DFT results

Lu12Ni2In3 (No. 139) by r²SCAN → density 9.92 g/cm³, energy above competing phases 8 meV/atom, cohesive energy 4.37 eV/atom, states at Fermi level 0.79 per eV per atom
Ni3InN (Pm-3m) by r2SCAN+rVV10 → density 9.05 g/cm³, energy above competing phases -46 meV/atom, cohesive energy 4.61 eV/atom, states at Fermi level 0.30 per eV per atom
ScNiGe2 (Immm) by r²SCAN → density 6.42 g/cm³, energy above competing phases 17 meV/atom, cohesive energy 4.73 eV/atom, states at Fermi level 0.39 per eV per atom
RbLiS (No. 129) by GGA-PBE → density 2.86 g/cm³, energy above competing phases -12 meV/atom, cohesive energy 3.01 eV/atom